Computed values

compound; symmetry; functional; calculated band gap [eV]
Al2BP3; Imm2; PBEsol+SOC; 0.7
yttrium magnesium boride (Y2MgB6); R-3m; PBE; 0.0
ordered Rb0.25Na0.75Br; Pm-3m; r²SCAN+D3(BJ); 4.5
cubic barium dichloride; -; HSE06; 6.9